| crystal | system | theory | remark | result |
|---|---|---|---|---|
| InP (indium(III) phosphide) | Be_In–P_In complex, charge 0, Cs symmetry, local vibrational mode: the highest of 13 found about its light atoms | DFT (r2SCAN) | further local modes may be missing | fraction of the mode's kinetic energy localized on the defect's Be atom 0.82; mode KE fraction on one P at 2.24 Å from defect Be (higher of 2 values) 0.08; fraction of the mode's kinetic energy on a P atom 2.24 Å from the defect's Be atom (smaller fraction of 2 such atoms) 0.08; vibration angle of the defect's Be atom from a ⟨110⟩ direction 0 ° |
| GaN (gallium(III) nitride) | Li_Ga–Sc_Ga complex, charge -2, Cs symmetry, local vibrational mode: the 3rd highest of 9, mostly of atoms other than the defect's Li | DFT (r2SCAN) | may lie within the host's longitudinal optical band | KE(N)/KE(mode) for N at 2.01 Å from defect Li (higher ratio of 2 such atoms) 0.28; fraction of the mode's kinetic energy on an N atom 2.01 Å from the defect's Li (smaller fraction of 2 such atoms) 0.25; fraction of the mode's kinetic energy on one N atom 2.03 Å from the defect Li atom 0.13; fraction of the mode's kinetic energy on a nearby Sc atom 0.02 |